{"compound": "Rb5BrF4", "space_group": "R-3m", "method": "DD-RSH-CAM with spin-orbit coupling", "calculated band gap [eV]": 7.41}
{"compound": "ordered Hg0.8Cd0.2Se", "space_group": "I-4m2", "method": "r2SCAN+rVV10", "volume per atom [Å^3/atom]": 28.9}
{"compound": "half-Heusler TaIrGe", "method": "r2SCAN", "enthalpy of formation [eV atom⁻¹]": -0.71}
{"compound": "cesium magnesium bromide CsMgBr3", "space_group": "P63/mmc", "method": "r2SCAN", "highest zone-centre vibrational wavenumber excluding the longitudinal-optical (LO) shift [cm^-1]": 328, "position of the strongest Raman peak [cm^-1]": 157, "absolute Raman efficiency of the dominant line at wavenumbers greater than 50 cm⁻¹ [10⁻⁹ per cm and steradian]": 90.6, "total Raman scattering efficiency above 50 cm⁻¹ (excluding LO modes) [10⁻⁹ per cm and steradian]": 140.2, "fraction of the total integrated Raman intensity in the strongest peak [%]": 65}
{"compound": "RbNaNb2O6", "space_group": "R3", "method": "r2SCAN, of the electrons alone, at long wavelengths", "n_max − n_min": 0.101, "refractive index (RI)": 2.210}
{"compound": "YHPo", "space_group": "P-6m2", "system": "temperature: 300, bands: hse06, carriers: holes, doping: 19", "method": "perturbation theory (r2SCAN)", "high-frequency dielectric constant used as input to AMSET": 10.8}
{"compound": "As8O11", "space_group": "P1", "method": "HSE06", "calculated Eg (direct) [eV]": 3.73, "volumetric mass density [g/cc]": 3.51}
{"compound": "lanthanum scandium oxide La5Sc3O12", "space_group": "P-1", "method": "r2SCAN", "volumetric mass density [g/cc]": 5.90, "formation energy with respect to competing phases [meV atom⁻¹]": 68, "E_coh per atom [eV atom⁻¹]": 7.02}
{"compound": "lithium cobalt oxide Li3Co5O10", "space_group": "C2/m", "method": "r2SCAN+U", "volume per atom [Å^3/atom]": 8.9}
{"compound": "Pa5SiSb3", "space_group": "P63/mcm", "method": "r2SCAN+rVV10", "enthalpy of formation [eV atom⁻¹]": -0.61}
{"compound": "lithium chromium fluoride Li3CrF6", "space_group": "R3", "method": "r2SCAN+U", "remark": "the magnetic order is undecided", "magnetic moment per atom [μ_B/atom]": 0.30}
{"compound": "TiGeO4", "space_group": "I41md", "method": "r2SCAN", "high-frequency dielectric constant": 5.57, "lowest Γ-point optical vibrational wavenumber [cm^-1]": 59, "maximum phonon frequency ω_max at Γ (with NAC) [cm^-1]": 834}
{"compound": "lithium silver arsenide Li5AgAs2", "space_group": "P-4m2", "method": "r2SCAN", "lowest direct bandgap of the r²SCAN bands used as model input [eV]": 1.35}
{"compound": "intermetallic ScZr3Ni2", "space_group": "Pmc21", "method": "r2SCAN", "average C_abs/V of a small sphere in water (λ = 700–1350 nm) [μm² per μm³]": 4.6, "average C_abs/V of a small sphere in water (λ = 400–700 nm) [μm² per μm³]": 12.0}
{"compound": "intermetallic LaMg3NiIn", "space_group": "Cmcm", "method": "r2SCAN", "transport spin polarisation Pt (negative for minority spin) [%]": 0.0, "minimum directional plasma frequency [eV]": 3.11, "ħω_p (largest principal component) [eV]": 5.08, "product of bulk resistivity and electron mean free path [10⁻¹⁶ Ω m²]": 15.4, "resistivity × electron MFP, best axis [10⁻¹⁶ Ω m²]": 9.8, "ρλ along the worst axis [10⁻¹⁶ Ω m²]": 23.3}
{"compound": "CdBF4", "space_group": "C2/m", "method": "r2SCAN", "volume per atom [Å^3/atom]": 14.2}